DyMnGe (Pnma) was studied in r2SCAN, where its first-neighbor distance r(Mn–Ge) equals 2.60 Å and its first-neighbor distance r(Dy–Ge) equals 2.98 Å.
Within r²SCAN+rVV10, Ba5GeBr5 (C2/m, monoclinic) is found to have a first-neighbor distance r(Ba–Ge) of 3.18 Å and a first-neighbor distance r(Ba–Br) of 3.28 Å.
Within r²SCAN+rVV10, C2H10N2Nd2O16S4 (P-1) is found to have a first-neighbor distance r(N–H) of 1.03 Å, a first-neighbor distance r(H–C) of 1.09 Å, a first-neighbor distance r(S–O) of 1.45 Å and a first-neighbor distance r(Nd–O) of 2.39 Å.
Within r2SCAN, CuAu14In (Amm2, orthorhombic) is found to have a first-neighbor distance r(Cu–Au) of 2.84 Å, a dNN(Au–Au) of 2.86 Å and a first-neighbor distance r(Au–In) of 2.86 Å.
Within r²SCAN+U, Zn2CrTa2O8 (C2/c, monoclinic) is found to have a first-neighbor distance r(Ta–O) of 1.85 Å, a first-neighbor distance r(Zn–O) of 1.95 Å and a first-neighbor distance r(Cr–O) of 2.02 Å.
Within r2SCAN, Rb2AlF5 (P4/mmm, tetragonal) is found to have a first-neighbor distance r(Al–F) of 1.79 Å and a first-neighbor distance r(Rb–F) of 2.91 Å.
SrGe7P12 (R-3, rhombohedral) was studied in r2SCAN, where its dNN(P–P) equals 2.20 Å, its first-neighbor distance r(Ge–P) equals 2.30 Å and its first-neighbor distance r(Sr–P) equals 3.47 Å.
Within r²SCAN+U, NaCeIn2Br6 (R3, rhombohedral) is found to have a first-neighbor distance r(Ce–Br) of 2.90 Å, a first-neighbor distance r(Na–Br) of 2.93 Å and a first-neighbor distance r(In–Br) of 3.28 Å.
Within r2SCAN, SrMnN2 (P21/c, monoclinic) is found to have a first-neighbor distance r(Mn–N) of 1.78 Å and a first-neighbor distance r(Sr–N) of 2.57 Å.
ScMnRuH6 (F-43m) was studied in r2SCAN, where its first-neighbor distance r(Ru–H) equals 1.69 Å, its first-neighbor distance r(Mn–H) equals 2.33 Å and its first-neighbor distance r(Sc–H) equals 2.33 Å.
Li2NbOF5 (C2, monoclinic) was studied in r2SCAN, where its first-neighbor distance r(Nb–O) equals 1.76 Å and its first-neighbor distance r(Li–F) equals 1.85 Å.
Zr2NbRh5 (Pbam, orthorhombic) was studied in r2SCAN, where its first-neighbor distance r(Nb–Rh) equals 2.60 Å and its first-neighbor distance r(Zr–Rh) equals 2.71 Å.
Within r2SCAN, Mg2Sn5 (Pmmn, orthorhombic) is found to have a dNN(Sn–Sn) of 3.02 Å and a first-neighbor distance r(Mg–Sn) of 3.09 Å.
TlNCl (Immm, orthorhombic) was studied in r²SCAN+rVV10, where its dNN(N–N) equals 1.09 Å and its first-neighbor distance r(Tl–Cl) equals 2.91 Å.
Within r2SCAN, Ti2Mn3Ga (P63/mmc, hexagonal) is found to have a dNN(Mn–Mn) of 2.41 Å, a first-neighbor distance r(Mn–Ga) of 2.51 Å and a first-neighbor distance r(Ti–Mn) of 2.90 Å.
Sc8Ru2Ag (Imm2, orthorhombic) was studied in r2SCAN, where its first-neighbor distance r(Sc–Ru) equals 2.53 Å and its first-neighbor distance r(Sc–Ag) equals 2.70 Å.
KTl2ZnF5 (Immm, orthorhombic) was studied in r2SCAN, where its first-neighbor distance r(Zn–F) equals 1.99 Å, its first-neighbor distance r(Tl–F) equals 2.75 Å and its first-neighbor distance r(K–F) equals 2.93 Å.
Within r2SCAN, Ag2Au8Zn (C2/m) is found to have a first-neighbor distance r(Au–Zn) of 2.81 Å, a dNN(Au–Au) of 2.84 Å and a first-neighbor distance r(Ag–Au) of 2.88 Å.
RbCeTa2O7 (P4/mmm) was studied in r²SCAN+U, where its first-neighbor distance r(Ta–O) equals 1.78 Å, its first-neighbor distance r(Ce–O) equals 2.67 Å and its first-neighbor distance r(Rb–O) equals 3.15 Å.
ScTiRu2 (P4/mmm, tetragonal) was studied in r2SCAN, where its first-neighbor distance r(Sc–Ru) equals 2.71 Å and its first-neighbor distance r(Ti–Ru) equals 2.71 Å.
Within r2SCAN, LaPdGaN (P4/nmm, tetragonal) is found to have a first-neighbor distance r(Ga–N) of 1.95 Å, a first-neighbor distance r(La–N) of 2.36 Å and a first-neighbor distance r(Pd–Ga) of 2.49 Å.
Within r2SCAN, AcRuIrGe2 (I-4m2) is found to have a first-neighbor distance r(Ir–Ge) of 2.46 Å, a first-neighbor distance r(Ru–Ge) of 2.46 Å and a first-neighbor distance r(Ac–Ge) of 3.38 Å.
Within r2SCAN, SrIrPdIn2 (P4/nmm, tetragonal) is found to have a first-neighbor distance r(Ir–In) of 2.63 Å, a first-neighbor distance r(Pd–In) of 2.67 Å and a first-neighbor distance r(Sr–Ir) of 3.48 Å.
Within r2SCAN, Sr2CaPdPt6B2 (R-3m, rhombohedral) is found to have a first-neighbor distance r(Pt–B) of 2.17 Å, a first-neighbor distance r(Pd–Pt) of 2.86 Å, a first-neighbor distance r(Ca–Pt) of 3.15 Å and a first-neighbor distance r(Sr–Pd) of 3.25 Å.
Pt5Zn2Si (Pbam, orthorhombic) was studied in r2SCAN, where its first-neighbor distance r(Pt–Si) equals 2.45 Å and its first-neighbor distance r(Pt–Zn) equals 2.62 Å.
Within r2SCAN, Rh2SiSb (Pmn21) is found to have a first-neighbor distance r(Rh–Si) of 2.43 Å and a first-neighbor distance r(Rh–Sb) of 2.57 Å.
La6CoAg2N (P21/c, monoclinic) was studied in r2SCAN, where its first-neighbor distance r(La–N) equals 2.58 Å, its first-neighbor distance r(La–Co) equals 2.69 Å and its first-neighbor distance r(La–Ag) equals 3.15 Å.
Hf2SnP (P63/mmc, hexagonal) was studied in r2SCAN, where its first-neighbor distance r(Hf–P) equals 2.54 Å and its first-neighbor distance r(Hf–Sn) equals 3.00 Å.
Within r²SCAN+rVV10, C12H15N3O7S (P21) is found to have a first-neighbor distance r(H–O) of 0.97 Å, a first-neighbor distance r(H–N) of 1.01 Å, a first-neighbor distance r(C–H) of 1.08 Å, a first-neighbor distance r(C–O) of 1.24 Å, a first-neighbor distance r(C–N) of 1.34 Å and a dNN(C–C) of 1.38 Å.
Within r²SCAN+rVV10, K2LiPS4 (Fddd, orthorhombic) is found to have a first-neighbor distance r(P–S) of 2.05 Å, a first-neighbor distance r(Li–S) of 2.35 Å and a first-neighbor distance r(K–S) of 3.25 Å.
BaSr2CaAu (P4/mmm, tetragonal) was studied in r2SCAN, where its first-neighbor distance r(Ca–Au) equals 2.96 Å, its first-neighbor distance r(Sr–Au) equals 3.12 Å and its first-neighbor distance r(Ba–Sr) equals 4.30 Å.
Within r2SCAN, Pd5CuAs (P4/mmm) is found to have a first-neighbor distance r(Pd–As) of 2.48 Å, a first-neighbor distance r(Pd–Cu) of 2.74 Å and a dNN(Pd–Pd) of 2.74 Å.